DFT results

Within r²SCAN, the fluorine-on-oxygen substitutional defect in InGaZnO₄ (amorphous) (charge -1, as a fluoride ion, with two electrons trapped near it, with F bonded to Ga at 1.82 Å) (remark: a learned potential made the glass) is found to have a maximum harmonic wavenumber ν̃_max of the defect atoms, host held fixed of 477 cm^-1 and a q_Bader of that F of -0.79 e.